Calculated properties

amorphous InGaZnO4 with a surface OH density of 6.9 nm⁻², surface Zn atom (bonded to 3 O, and to N of the adsorbate; 1.0 Å below the adsorbate-free surface's top heavy atom) beside intact adsorbed SiMe2(NMe2)2, θ = 0.86 nm⁻²; r2SCAN+rVV10 (remark: one small patch, and a learned potential made the glass; the surface is metastable, as it has a lower form; a bond of the surface opens); distance from Zn to its nearest bonded O neighbour: 1.91 Å; longest Zn-O bond distance: 1.98 Å; surface–adsorbate Zn–N bond length: 2.13 Å